HSE06 predicts that Cs2Bi2O5 (P1) (-2.25% uniaxial strain along [100]) has a computed smallest direct gap of 2.468 eV.